{"formula": "HfZrO4", "sg": "Pc", "case": "Ga on Hf's site next to La on Hf's site, polar orthorhombic phase, Hf and Zr in alternate (001) planes, charge -1, spin 1/2, about C1 symmetry, nucleus: La with 8 O at 2.31 to 2.93 Å, part of the defect, 4.48 Å from the atom with the most spin", "xc": "HSE", "remark": "this charge is never the stable one; the isotropic part lacks core polarization", "smallest-magnitude principal value of the HFC tensor A(¹³⁹La) [MHz]": 57.6, "intermediate-magnitude principal value of the ¹³⁹La hyperfine tensor [MHz]": 58.1, "¹³⁹La A-tensor principal component (largest in magnitude) [MHz]": 129}